First-principles data

crystal; symmetry; functional; net spin moment [μB per atom]
Mn4PbGe; P4/nmm, #129; r2SCAN; 1.27